Computed values

* monoclinic zirconium dioxide in P2$_{1}$/c, No. 14, defect pair of O-site F and Zr-site Ca, charge 0, spin 1/2, on the O site with 3 Zr at a mean 2.09 Å, about C1 symmetry, nucleus: Zr with 7 O at 2.04 to 2.35 Å, 2.06 Å from the atom with the most spin: HSE06 hybrid DFT (remark: this charge is never the stable one; the isotropic part is numerically unsure by about 3 MHz; the isotropic part lacks core polarization) principal ⁹¹Zr hyperfine value (smallest in size) 14.4 MHz, principal ⁹¹Zr hyperfine value (middle in size) 16.7 MHz, principal ⁹¹Zr hyperfine value (largest in size) 18.3 MHz